Formula & Symmetry & Theory & Remark & Energy of formation [eV/atom] & experimental value \\
\hline
Ca₄SeTe₃ & R3m, no. 160 & rSCAN & doubtful: it includes the strain energy of another functional's geometry & -1.70 & - \\
Zr4S3Se2Te3 & P3m1 & rVV10 & - & -1.11 & - \\
Al₈La₃Ca & P3m1, no. 156 & r2SCAN+SOC & - & -0.48 & - \\
Ta₄P₄Te₃Se & C2, no. 5 & vdW-DF-C09 & doubtful: it includes the strain energy of another functional's geometry & -0.52 & - \\
TaCu2Al & Fm-3m & r2SCAN+SOC & - & -0.03 & - \\
Cu4SiP & R-3m & r2SCAN+SOC & - & -0.03 & - \\
PbRhCo₂Y₂ & C2/m, no. 12 & vdW-DF-cx & doubtful: it includes the strain energy of another functional's geometry & -0.26 & - \\
CoZn₂MnSe₄ & P4̄2m, no. 111 & HSE06 hybrid DFT & - & -0.76 & - \\
Co₃N & P6̄m2, no. 187 & DFT (PBEsol) & - & 0.04 & Co3N (P6322): formation enthalpy 0.022 eV/atom (298 K) \\
Sr2PdAl & R3m & r2SCAN meta-GGA & - & -0.50 & - \\
CrRb₃O₃F₃ & R3, no. 146 & r2SCAN meta-GGA & - & -2.42 & - \\
MoMg₂O₅ & Cmcm, no. 63 & DFT (PBEsol) & - & -2.37 & - \\